crystal; system; theory; remark; result
amorphous In-Ga-Zn oxide (In:Ga:Zn = 1:3:6); "O atom (neighbours Ga at 1.83 Å (which has 4 O), Zn at 2.05 Å (4 O), Zn at 2.20 Å (4 O), In at 2.24 Å (5 O); 3.28 Å from the defect) at an O vacancy (charge +2; the missing O was bonded to 1 Ga and 3 Zn; nearest metals Zn at 2.1 Å, Zn at 2.4 Å, Ga at 2.5 Å, Ga at 2.9 Å and Zn at 3.2 Å), 1 eV broadening, energy scale calibrated to ZnO's measured peak"; r²SCAN with a full core hole; "not checked against measurements; a learned potential made the glass; the structure isn't a minimum in HSE06; includes a lasting rearrangement of the glass"; "maximum cross-section σ_max of the 1st of 2 O K-edge absorption peaks 0.98 Mb; σ_peak (O K-edge, 2nd of 2 peaks) 0.93 Mb"
low-density amorphous structure of InGaZnO₄ at 4.75 grams per cubic centimetre; O atom (neighbours Ga at 1.82 Å (which has 4 O), Zn at 1.92 Å (4 O), In at 2.05 Å (5 O)), defect-free, melt-quenched sample 3, broadened by 1 eV, energy scale aligned to the experimental peak of ZnO; r²SCAN with a full core hole; "not checked against measurements; a learned potential made the glass"; "maximum cross-section σ_max of the 1st of 4 O K-edge absorption peaks 1.03 Mb; σ_peak (O K-edge, 2nd of 4 peaks) 0.95 Mb; oxygen K-edge X-ray absorption cross section at peak 3 of 4 0.43 Mb; σ_peak (O K-edge, peak 4 of 4) 0.45 Mb"